DFT results

r2SCAN meta-GGA predicts that charge-compensated Gd/Ga co-doped polar orthorhombic Hf0.5Zr0.5O2 (Pca2_1) with Gd on 6.25% and Ga on 6.25% of cation sites and vacancies on 3.12% of O sites (zero stress, one Hf14Zr14Gd2Ga2O62 special quasirandom structure (SQS)) (remark: not checked against measurements) has an orientationally averaged ε_∞ of 4.74.

B2GP-PLYP-D3(BJ)//ωB97X-D3(BJ) predicts that F⁺ fragment ion production via e⁻ + C3F6 → CF2CFCF2 + F⁺ + 2e⁻ in the gas phase (parent molecule: hexafluoropropene) (remark: this method's mean absolute error is over its lab check's limit) has a thermochemical threshold at 0 K of 22.37 eV.

rev-vdW-DF2 predicts that an ordered monolayer of the alcohol C4H10O (R-OH → RO* + H*, R = butyl, H* on a surface anion) on clean monoclinic HfO2(-111) (remark: not checked against measurements; a small difference, which magnifies errors; at one density or more, protons moved, so the layer isn't quite the equation's product) has a reaction energy ΔE_r per molecule inserted into the monolayer (from 2.29 to 4.58 molecules/nm², negative if downhill) of -1.5 eV.

r2SCAN-D4/SMD//B3LYP-D4 with no outer waters predicts that the aqueous conversion of [SiO(OH)3]⁻ (tetrahedral, singlet) to [Si(OH)5]⁻ (trigonal bipyramidal, singlet) (equation balanced using liquid H2O) (remark: not checked against measurements) has a Gibbs energy change under standard-state conditions at 25 °C of 14.7 kJ/mol.